gas-phase dissociative ionization e⁻ + In(C5Me5) → In + C5Me5⁺ + 2 e⁻
functional: r2SCAN-D4//ωB97X-D3(BJ)
remark: not checked against measurements
thermochemical threshold at 0 K: 9.33 eV

F⁻ formation from gaseous SeOF₃ by electron-induced ion-pair dissociation, leaving SeOF₂⁺
functional: PBE0-D3(BJ)//ωB97X-D3(BJ)
remark: not checked against measurements
thermochemical threshold at 0 K: 9.46 eV

the gas-phase dissociative electron attachment e⁻ + COBr2 → COBr + Br⁻
functional: PBE0-D3(BJ)//ωB97X-D3(BJ)
remark: not checked against measurements
thermochemical threshold at 0 K: -0.76 eV

reaction CF₃CH₂OH(g) + e⁻ → CF₂CH₂OH⁺(g) + F(g) + 2e⁻, parent molecule: 2,2,2-trifluoroethanol
functional: CCSD(T)//ωB97X-D3(BJ)
thermochemical threshold at 0 K: 13.34 eV

the gas-phase dissociative electron attachment e⁻ + HfH2 → HfH⁻ + H
functional: PBE0-D3(BJ)//ωB97X-D3(BJ)
remark: not checked against measurements
thermochemical threshold at 0 K: 2.46 eV

gas-phase EI fragmentation pathway In(OAc)₃ + e⁻ → [In(OAc)₂]⁺ + OAc + 2e⁻
functional: r2SCAN-D4//ωB97X-D3(BJ)
remark: not checked against measurements
thermochemical threshold at 0 K: 10.76 eV

gas-phase dissociative ionization e⁻ + AsH2(OSiMe3) → AsH(OSiMe3)⁺ + H + 2 e⁻
functional: r2SCAN-D4//ωB97X-D3(BJ)
remark: not checked against measurements
thermochemical threshold at 0 K: 10.54 eV

the gas-phase dissociative ionization e⁻ + Se(SiMe3)Cl → SeCl + SiMe3⁺ + 2 e⁻
functional: B2GP-PLYP-D3(BJ)//ωB97X-D3(BJ)
remark: not checked against measurements
thermochemical threshold at 0 K: 9.54 eV